β-trisilicon tetranitride (P6_3/m), Sb atom occupying a N lattice site, charge -2, on the N site with 3 Si at 1.73 to 1.74 Å, atom: Sb with 5 Si at 2.37 to 2.99 Å and 4 N at 2.71 to 2.99 Å, part of the defect; PBEsol ΔSCF on r2SCAN geometries (remark: such values missed their lab check, which had only other elements); Sb 3d core-level binding energy shift relative to substitutional Sb on the Si site in charge state +1: -5.42 eV
diamond cubic Si (Fd-3m), Sb on Si's site next to Se on Si's site, charge +1, atom: Sb with 3 Si at 2.55 Å, part of the defect; PBEsol ΔSCF on r2SCAN geometries (remark: such values missed their lab check, which had only other elements; one k-point can split like atoms by about 0.3 eV); Sb 3d core-level binding energy shift relative to substitutional Sb on the Si site in charge state +1: -0.84 eV